Simulation summary

## Al4Ir2Mn (R-3m, #166), (0001) slab, 13.4 Å film
PBEsol results
net magnetic moment: 0.45 μB/atom

## Al2CuNi (P4/mmm, #123), (110) slab, 6.1 Å film
r²SCAN results
remark: doubtful
work function: 4.75 eV

## beta-NaFeO2-type zinc germanium nitride, (010) slab, 9.6 Å film
PBEsol results
surface energy: 1.82 J/m2

## Cs4Rb2SbBi (P-6m2, #187), potassium atom occupying a cesium lattice site (K_Cs) (next to 1 Bi, 4 Cs, 3 Rb and 3 Sb), 1 in 16
r²SCAN results
lattice constant a: 6.485 Å
lattice constant c: 11.93 Å
mean distance from the doped site to its 11 nearest neighbours: 4.146 Å
change in volume per atom: -0.812 %

## zero-dimensional perovskite Cs4PbBr6 (R-3c), Bi substituting for Pb, 1 in 4
PBEsol+D3 results
net spin moment of the cell: 1 μB
largest spin moment on one atom: 0.585 μB

## TiCs2P2 (Ibam, #72), neutral hydrogen at an interstitial site (H_i), 30-atom cell
vdW-DF2 results
net spin moment of the cell: 0.998 μB
largest spin moment on one atom: 0.389 μB

## AgCsTeCl6 (P312, #149), (11-20) slab, 10.4 Å film
LDA results
remark: doubtful: it includes the strain energy of another functional's geometry
surface energy: 0.30 J/m2

## stannite-type CdCu2SiTe4, palladium atom occupying a cadmium lattice site (Pd_Cd), 1 in 4
PBEsol results
substitution energy: 0.64 eV

## TaScBa2O6 (P4/mmm, #123), neutral barium vacancy (V_Ba), 30-atom cell, from the pure elements
r²SCAN results
formation energy: 9.11 eV

## Rh3Mn2Sb (P-3m1, #164), (11-20) slab, 8.7 Å film
MACE-MPA-0 (machine-learned potential) results
surface energy: 1.36 J/m2

## Mg2Cd3SSe4 (R3m)
PET-MAD-S 1.6 (machine-learned potential) results
volume: 27.0 Å³/atom

## AgPd3La2P4 (C222, #21), copper atom occupying a palladium lattice site (Cu_Pd) (4-fold site), 1 in 9
r²SCAN results
lattice constant a: 6.165 Å
lattice constant b: 6.178 Å
lattice constant c: 9.677 Å
mean distance from the doped site to its 4 nearest neighbours: 2.506 Å
change in volume per atom: -0.267 %

## V2FeNiSn2 (I-42d)
r²SCAN results
lowest optical phonon at the zone centre (negative if imaginary): 82.13 cm⁻¹

## L21 GaNi2V
r²SCAN results
density of states within about 0.4 eV of the Fermi level: 0.871 states/eV per atom

## Hf3CdMg2N6 (P31m, #157)
PBEsol results
hole mass (harmonic mean over directions): 0.497 m_e
energy of mixing from MgHfN2 and CdHfN2 in the P3m1 structure: -4.242 meV/atom

## IrFe3 (R-3m, #166), (0001) slab, 3.4 Å film
LDA results
calculated band gap: 0.00 eV

## AgNiSc2 (P4/mmm, #123), neutral scandium vacancy (V_Sc), 32-atom cell, from the pure elements
r²SCAN results
formation energy: 1.55 eV

## SrCaZn2Sn2 (P3m1)
PET-OMAD-S (machine-learned potential) results
bulk modulus: 45 GPa

## Cu8SiGe3 (I4mm)
r²SCAN results
formation energy: 0.07 eV/atom

## Bi2CuY6 (P31m, #157), neutral bismuth on the yttrium site (Bi_Y) (11-fold site), 27-atom cell
r²SCAN results
remark: doubtful: two programs disagree under PBEsol
density of states within about 0.4 eV of the Fermi level: 0.666 states/eV per atom
net spin moment of the cell: 10.82 μB
largest spin moment on one atom: 0.532 μB

## Ge7S3SeTe3 (P1), C substituting for Ge (site 3 of 7), 1 in 14
HSE06 results
remark: doubtful: it includes the strain energy of another functional's geometry
substitution energy: 4.27 eV

## Zn2CdMgSe4 (P3m1, #156)
PBEsol results
calculated widest gap near the Fermi level: 1.012 eV
calculated gap between filled and empty levels: 1.012 eV

## HfTi2C2 (R-3m), (11-20) surface, 6.3 Å film
PBEsol results
density of states within about 0.2 eV of the Fermi level: 0.864 states/eV per atom

## ordered Cu2Te0.5Se2.5 (Pmmn, #59)
r²SCAN results
density of states within about 0.4 eV of the Fermi level: 0.576 states/eV per atom